Calculated properties

formula	case	theory	remark	result
C₂H₂ on Al/Co-terminated CoAl(110) in the presence of preadsorbed Al(CH₃) (7.7 × 10¹⁴ cm⁻²)	0.91 nm² of surface per periodic cell	optB88-vdW//rev-vdW-DF2	the same calculation in rev-vdW-DF2 missed its lab check on clean surfaces	Ead (negative = bound) -1.57 eV; adsorption energy difference from the bare surface (positive if weaker) 1.34 eV
P solute at the Σ5 (310)[001] STGB in bcc W	interstitially segregated, 1.26 solute atoms per square nanometre	PBEsol + Landauer transport	the same calculation in r2SCAN missed its lab check on pure metals' clean boundaries; may not be converged	change in specific resistance relative to the clean grain boundary 0.040 fΩ m²; AR 1.07 fΩ m²; average probability of electron reflection 50.4 %; area-normalized Landauer conductance 0.4716 ×10¹⁵ S/m²